r2SCAN gives the N_C-P_Si associate in 4H-SiC (4H polytype, charge 0, Cs symmetry, atom: the defect's N, with 3 Si as neighbours) a single-atom (Einstein) wavenumber (stiffest axis, with all other atoms held) of 747 cm-1, a single-atom (Einstein) wavenumber (middle axis, with all other atoms held) of 737 cm-1 and a single-atom (Einstein) wavenumber (softest axis, with all other atoms held) of 449 cm-1. r²SCAN molecular dynamics gives one impact of a neutral 50 eV Ar atom on α-cristobalite SiO2(101) surface with 4.9 F atoms per nm² (normal incidence at 0 K, aimed 0.1 Å off the highest Si, the path missing an F 1.3 Å above the top by 0.72 Å and an Si 0.1 Å below the top by 0.10 Å, z measured downward from the host's highest atom, negative above it) (remark: one trajectory, not a mean) a kinetic energy of the projectile (at 26.2 fs) of 13.46 eV, a kinetic energy of the projectile (at 37.8 fs) of 3.46 eV, a kinetic energy of the projectile (at 65.9 fs) of 4.48 eV, a kinetic energy of the projectile (at 94.2 fs) of 3.95 eV, a kinetic energy of the projectile (at 140.2 fs) of 3.90 eV and a kinetic energy of the projectile (at 168.9 fs) of 3.89 eV. r2SCAN gives a Cd_Mo center in MoSi2 in I4/mmm (rich limits from the elemental reference phases or the onset of spontaneous vacancy formation, neglecting secondary compound phases) (remark: not checked against measurements; may not be converged with the cell's size) a solution energy (Mo-rich, Cd from bulk Cd) of 5.25 eV and a solution energy (Si-rich, Cd from bulk Cd) of 3.84 eV. scalar-relativistic LDA predicts that the isolated neutral Lu–Pb diatomic system (lowest-energy electronic solution found, head-on encounter, energy as ECM) (remark: not checked against measurements; lacks spin-orbit coupling, which matters here) has a distance of closest approach (at 1 eV) of 2.111 Å, a distance of closest approach (at 3 eV) of 2.013 Å, a distance of closest approach (at 10 eV) of 1.810 Å, a distance of closest approach (at 30 eV) of 1.564 Å and a distance of closest approach (at 100 eV) of 1.274 Å. transition-state theory on RPBE with r²SCAN+rVV10's prefactor predicts that a lone Au adatom at a square-microfaceted A step on Zn(0001) (remark: the same calculation in r2SCAN+rVV10 missed its lab check on barriers; only a scale, as the barrier is under 3 kT) has a rate per path of hopping on the terrace (250 °C) of 8e+10 s⁻¹ and a rate per path of hopping on the terrace (400 °C) of 1.5e+11 s⁻¹. RPBE//r²SCAN+rVV10 gives the etch step (*Ge)GeF3 → *GeF + GeF2(g) (GeF2 leaving) on Ge(111) with a monolayer of H (one on each outermost Ge atom) (1.25 nm² surface cell) (remark: r2SCAN+rVV10 missed its lab check on desorption) a reaction energy (to the separated products) of 0.46 eV. rev-vdW-DF2 predicts that the reaction Co(tmeda)Cl2* → CoCl2* + tmeda* on Si-terminated CoSi2(111) precovered with 6.1 I per nm² (1.49 nm² cell, tmeda: tetramethylethylenediamine) (remark: this method missed its lab check on clean surfaces' barriers; the layer rearranges into a higher form than its reference, and a lower one may exist; the search may have missed a lower arrangement of the layer; getting through the layer probably has a higher barrier; it binds differently on the clean surface) has an energy of the transition state less that on the clean surface, both relative to the gas of 1.56 eV. r²SCAN+rVV10 gives the reaction Si-H + HBr → Si-Br + H2 of one molecule with one Si-H bond in Si-rich hydrogenated amorphous silicon nitride (a-SiN:H, 13 at.% H, Si52N56H16 supercell) (at one 1.49 Å bond picked as typical, with the attacked Si bonded to 2 H and 2 N, and the leaving H to 1 Si, at the transition state) (remark: the glass is a bond-switching model) an imaginary wavenumber with the rest of the glass held still of 299 cm-1, a distance from the attacked Si to the leaving H of 1.69 Å, a distance from the attacked Si to the molecule's Br of 2.89 Å, a distance from the molecule's Br to the transferred H of 1.80 Å and a distance from the leaving H to the transferred H of 0.90 Å. HISS gives an O vacancy near the interface of HfO2/SiO2 on Si(001) (model 2) (1.6 Å into the amorphous SiO2 from interface 3, the second interface of SiO2 with HfO2, at a site bonded to 1 Hf + 2 Si, Fermi level at the VBM of Si, against O2 molecules) (remark: one site in one model; not checked against measurements) a formation energy (charge +1) of 7.65 eV and a formation energy (charge 0) of 6.07 eV. r2SCAN predicts that Si on As's site next to Si on Ga's site in zinc-blende GaAs in F-43m (charge 0) (remark: such values missed their lab check; one k-point can split like atoms by about 0.3 eV) has an initial-state As 3d binding-energy shift from the perfect crystal (mean over 3 atoms 3.0 Å from the defect's centre) of 0.32 eV and an initial-state As 3d binding-energy shift from the perfect crystal (mean over 2 atoms 4.2 Å from the defect's centre) of -0.06 eV. binary-encounter-Bethe (BEB) theory on G0W0 levels//ωB97X-D3(BJ) predicts that gaseous HfOF2 (name: difluorooxohafnium) (remark: not checked against measurements) has a total electron-impact ionization cross section at 100 eV of 8.34 Å², a total electron-impact ionization cross section at 200 eV of 7.34 Å², a total electron-impact ionization cross section at 500 eV of 4.70 Å² and a total electron-impact ionization cross section at 1000 eV of 2.95 Å². PBE0-D3(BJ) on r²SCAN+rVV10 geometries gives the reaction Al-N + CH3OH → Al-OCH3 + H-N of one molecule with one Al-N bond in AlN with an amorphous structure (one typical reaction site, bond length 1.92 Å, first shell of the attacked Al: 4 N, of the leaving N: 4 Al at 102°, 106° and 124° to the bond) (remark: a learned potential made the glass) a calculated gap of the cell at Γ (before the molecule comes) of 4.45 eV.